Computed values

DFT-PBEsol gives tetragonal V₄CuZn (P4/mmm) (remark: doubtful: the cell is unstable against strain in DFT) an elastic stiffness constant C11 of 286.2 GPa, an elastic stiffness constant C12 of 127.5 GPa, an elastic stiffness constant C13 of 126.1 GPa, an elastic stiffness constant C33 of 291.5 GPa and an elastic stiffness constant C44 of 90.25 GPa.
DFT-PBEsol gives cubic Sn₃P₄ (P-43m) (remark: without LO-TO splitting) a highest Γ-point phonon frequency of 308 cm^-1.
DFT-PBEsol predicts that tetragonal Mg₃IrAu₂ (P4/mmm) has a ρλ figure of merit for basal-plane transport of 13.09 10⁻¹⁶ Ω m², a product of resistivity and electron mean free path along the c direction of 11.24 10⁻¹⁶ Ω m², a Poisson's ratio from the Hill-averaged bulk and shear moduli of 0.317, a longitudinal sound velocity v_l (polycrystalline) of 3.894 km/s, an isotropic aggregate V_S of 2.014 km/s and a θ_D from the mean sound velocity of 264.6 K.
DFT-HSE06 gives tetragonal ZrS (P4/nmm) (+2% biaxial strain in the (001) plane, other dimensions held) a computed band gap of 0.00 eV. When unstrained ZrS (NaCl type, Fm-3m) is measured, the band gap is 0 eV (a metal, no gap).
DFT-PBEsol predicts that rhombohedral TiVMo₂O₆ (R3) (+2.4% biaxial strain in the (0001) plane) (remark: doubtful: it relaxed to a cell whose proportions differ from the given one's by over 8%) has a net magnetization of 0.10 μB/atom.
GFN1-xTB (tight binding) predicts that monoclinic SnSi₅ (P2/m) has a frequency of the lowest Γ-point optical mode (negative values denote imaginary frequencies) of 40.47 cm^-1.
r2SCAN+rVV10 predicts that rhombohedral GeBi₂Te₄ (R-3m) (-2.4% uniaxial strain along [1-100]) has a lattice constant c of 42.38 angstrom, a mass density of 7.373 g/cm³, an average nearest-neighbor distance of 3.005 angstrom, a d_min(Te–first shell) of 2.971 angstrom, a maximum distance from Te to its first-shell neighbors of 3.256 angstrom and a mean transverse strain ε_trans of 0.768 %. In experiments on unstrained GeBi2Te4 (hexagonal, R-3m), a = 4.324, c = 41.38 Å. In experiments on unstrained GeBi2Te4 (trigonal, R-3m), the density is 7.512 g/cm³ (calculated from X-ray cell).
DFT-r2SCAN predicts that cubic Zr₆PdSb (Pm-3) has a mass density of 7.575 g/cm³, an average nearest-neighbor distance of 2.789 angstrom, an a-axis lattice constant of 5.540 angstrom and an average Zr-site bond length (14 nearest neighbors) of 3.219 angstrom.